DFT results

Compound; Case; Functional; Remark; Adsorption energy (negative if bound) [eV]
N2H4 adsorbed on amorphous HfO2 with 6.7 OH per nm²; coverage 0.84 per nm², intact; ωB97M-V//r2SCAN+rVV10; "not checked against measurements; one small patch, and a learned potential made the glass"; -1.41
CH2 on hydroxylated α-cristobalite SiO2(101) with 4.9 Q3 silanols per nm²; coverage 0.61 × 10¹⁴ cm⁻², molecular state; HSE06-D3//r2SCAN+rVV10; "the same calculation in r2SCAN+rVV10 missed its lab check; at best metastable, as a reacted form is lower in r2SCAN+rVV10"; -0.67
adsorbed InCl3 on a fluorinated α-Al2O3 (0001) surface carrying 15.3 bridging F atoms per nm²; coverage 0.73 × 10¹⁴ cm⁻², molecular state; rev-vdW-DF2//r2SCAN+rVV10; "not checked against measurements; counts from the monomer, though the vapour can be largely dimers"; -0.36
SOCl2 on the Si(100)-(2×1):Cl surface, one Cl on every dimer atom; coverage 0.85 × 10¹⁴ cm⁻², molecular state; ωB97M-V//r2SCAN+rVV10; "not checked against measurements; at best metastable, as a reacted form is lower in r2SCAN+rVV10"; -0.33
H2 adsorbed on the Ru(0001) surface with 1.3 preadsorbed Cp ligands per nm²; 1.59 nm² of surface per periodic cell; rev-vdW-DF2; this method missed its lab check on clean surfaces; -0.48